Simulation summary

fcc Ag(111) on an α-CdP2(100) substrate, fit 2 was studied in r2SCAN+rVV10, where its shortest distance across equals 2.55 Å and its interface dipole equals 0.344 eV.